The (010) surface of NiSi in Pmmn (11.4 Å film) was studied in PBEsol, where its density of states within about 0.2 eV of the Fermi energy equals 0.344 states/eV per atom.